{"compound": "reconstructed variant of F-bearing amorphous Al2O3", "system": "recoil ejection of F from the surface, F atom 1.58 Å below the topmost atom, with 2 F-Al bonds to the surface, 9.44 eV recoil along the outward surface normal, 1.11 nm² cell, 0 K, single trajectory", "method": "r2SCAN molecular dynamics", "remark": "a learned potential made the glass", "sphere-integrated magnetic moment on the F after 60.2 fs [Bohr magnetons]": 0.48}
{"compound": "clean Al(111) surface after addition of 3.6 F/nm²", "system": "recoil ejection of F from the surface, outward normal impulse on an outermost fluorine atom bound to 1 surface aluminum atom, recoil energy 7.732 eV, one trajectory in a 0.83 nm² simulation cell at 0 K", "method": "r2SCAN molecular dynamics", "sphere-integrated magnetic moment on the F after 6.33 fs [Bohr magnetons]": 0.00, "sphere-integrated magnetic moment on the F after 13.78 fs [Bohr magnetons]": 0.00, "sphere-integrated magnetic moment on the F after 21.23 fs [Bohr magnetons]": 0.00, "sphere-integrated magnetic moment on the F after 32.03 fs [Bohr magnetons]": 0.00, "sphere-integrated magnetic moment on the F after 44.91 fs [Bohr magnetons]": 0.42, "sphere-integrated magnetic moment on the F after 59.46 fs [Bohr magnetons]": 0.46}
{"compound": "clean Mo(110) surface after addition of 4.8 F/nm²", "system": "recoil ejection of F from the surface, one trajectory with 5.613 eV imparted along the outward normal to the topmost atom, F, held to the surface by 3 F-Mo bonds, 0.84 nm² surface cell at 0 K", "method": "r2SCAN molecular dynamics", "remark": "the fragment may still share charge with the slab where its flight was stopped", "sphere-integrated magnetic moment on the F after 7.32 fs [Bohr magnetons]": 0.00, "sphere-integrated magnetic moment on the F after 15.6 fs [Bohr magnetons]": 0.00, "sphere-integrated magnetic moment on the F after 23.72 fs [Bohr magnetons]": 0.00, "sphere-integrated magnetic moment on the F after 35.4 fs [Bohr magnetons]": 0.00, "sphere-integrated magnetic moment on the F after 49.33 fs [Bohr magnetons]": 0.39, "sphere-integrated magnetic moment on the F after 62.14 fs [Bohr magnetons]": 0.45}